MnAlF5 (Immm) / r2SCAN+U / hydrostatic pressure coefficient of the energy gap -16.7 meV/GPa / calculated ∂E_g/∂(ln V) 1.73 eV / calculated derivative of the smallest direct gap with respect to ln V 1.67 eV / logarithmic derivative of the magnetic moment with respect to volume 0.04 / K 103 GPa
Y2CdS4 thiospinel / r2SCAN+rVV10 / electron density-of-states effective mass 0.27 m0 / 300 K effective density of conduction-band states N_C 3.5e+18 cm⁻³ / spacing of the two lowest CBs 1.08 eV / hole mass 1.1 m0 / density-of-states mass m_d* for holes 2.7 m0 / effective density of states for holes at room temperature 1.1e+20 cm⁻³
Zr2Pd4Zn3 (C2/m) / r2SCAN / bare intraband plasma frequency ħω_p 3.26 eV / minimum unscreened plasma energy over polarizations 2.30 eV / lowest plasmon excitation energy 12.76 eV / LSPR quality factor −ε′/ε″ (λ = 633 nm) 0.02 / opaque-surface solar absorptance α_sol 43 % / VLT (10 nm film) 25 %
Sc2Zn3Al3 (Amm2) / r2SCAN / 450 nm reflectance 53 % / 550 nm reflectance 60 % / 633 nm reflectance 59 % / 650 nm reflectance 60 %